Task: estimate the Meep, on r2SCAN with the gap of HSE06 result for orthorhombic MoRuGa2Si2 (F222, No. 22).
Answer: wire-grid extinction ratio at 365 nm 34.5 dB and wire-grid transmittance at 365 nm 63 %

Q: What does Meep, on r2SCAN with the gap of HSE06 give for tetragonal ScTaCo2BiSb (I-4, No. 82)?
A: The wire-grid extinction ratio at 365 nm is 43.2 dB and the wire-grid transmittance at 365 nm is 62 %.